Computed values

1. 4H-SiC (P63mc), O on C's site next to Si on C's site, 4H polytype, charge +1, spin 1/2, on the hexagonal site of C and the quasi-cubic site of C, about Cs symmetry: DD-PBE0 on HSE06 geometries (remark: this charge is never the stable one) total spin-up minus spin-down population of the C atoms 0.20 electrons, total spin-up minus spin-down population of the O atoms 0.10 electrons, total spin-up minus spin-down population of the Si atoms 0.70 electrons